Computed values

SnAu2Er (I4/mmm) by HSE -> volume 21.2 Å³/atom
Ca2La2Ir (P2/m), Ag substituting for Ir, 1 in 6 by r²SCAN -> density of states within about 0.4 eV of the Fermi level 1.019 states/eV per atom